trigonal Nb2Si3C5 (space group P3m1), antimony substitutional on silicon (site 3 of 3), 8.33% Sb
functional: DFT-PBEsol
density of states within about 0.4 eV of the Fermi energy: 0.347 states/eV per atom

tetragonal Y3Au2Al (space group P4/mmm), neutral aluminum antisite on the gold site, 24-atom cell
functional: TM
density of states within about 0.4 eV of the Fermi energy: 0.643 states/eV per atom

monoclinic Hf3Zr2C2N3 (space group Cm), boron substitutional on carbon (next to 3 Hf and 3 Zr), 1 in 6
functional: DFT-HSE06
density of states within about 0.4 eV of the Fermi energy: 0.207 states/eV per atom

cubic TiFe4Zn (space group F-43m)
functional: v2-sregTM
remark: doubtful
density of states within about 0.4 eV of the Fermi energy: 0.778 states/eV per atom
spin polarization near the Fermi level: -20.03 %
largest on-site spin moment: 1.864 Bohr magnetons

orthorhombic Ti2Ir13Rh (space group Amm2), far pair
functional: DFT-HSE06
density of states within about 0.4 eV of the Fermi energy: 0.549 states/eV per atom

orthorhombic NbW3S2Se6 (space group Imm2), neutral selenium antisite on the sulfur site, 24-atom cell
functional: r2SCAN+D3(BJ)
density of states within about 0.4 eV of the Fermi energy: 0.313 states/eV per atom

L12 UAl3, neutral aluminum vacancy, 32-atom cell
functional: DFT-HSE06
density of states within about 0.4 eV of the Fermi energy: 0.404 states/eV per atom
total magnetization of the cell: 0.000 Bohr magnetons
largest on-site spin moment: 2.340 Bohr magnetons

CaNi3CuB (space group P6/mmm)
functional: mBEEF
density of states within about 0.4 eV of the Fermi energy: 0.360 states/eV per atom

NbTeS (space group Cm)
functional: r2SCAN+D3(BJ)
density of states within about 0.4 eV of the Fermi energy: 0.820 states/eV per atom

rhombohedral Ti2V2CN3 (space group R-3m), boron substitutional on nitrogen (next to 6 V), 1 in 12
functional: DFT-PBEsol
density of states within about 0.4 eV of the Fermi energy: 0.516 states/eV per atom

BeCu3Se2Te2 (space group C2)
functional: DFT-r2SCAN
density of states within about 0.4 eV of the Fermi energy: 0.577 states/eV per atom
alloy formation enthalpy from the I-42d parent compounds Be2SeTe and Cu2SeTe: 18.25 meV per atom

tetragonal MoMnCo2 (space group P4/mmm), neutral manganese vacancy, 32-atom cell
functional: DFT-PBEsol
density of states within about 0.4 eV of the Fermi energy: 0.985 states/eV per atom
spin polarization near the Fermi level: -2.45 %
total magnetization of the cell: 6.616 Bohr magnetons
largest on-site spin moment: 1.411 Bohr magnetons